Calculated properties

Crystal; Method; Mg-C bond distance to the departing ligand in the reactant complex [Å]; Total Mayer-Wiberg bond order to the leaving ligand; k_rel (relaxed force constant) of the bond undergoing dissociation [N/m]; QTAIM charge of the leaving ligand in the reactant [e]; Electronic dissociation energy to frozen fragments [kJ/mol]
the gas-phase reaction MgEtCl → MgCl + Et; PBE0-D3(BJ); 2.083; 0.57; 158; -0.72; 268